We ran r2SCAN+rVV10 on C16H22La2O14P4 (space group P-1) and found that its C11 is 52.3 GPa, its C12 is 23.9 GPa, its C13 is 24.0 GPa, its C22 is 58.6 GPa, its C23 is 25.1 GPa and its C33 is 62.5 GPa.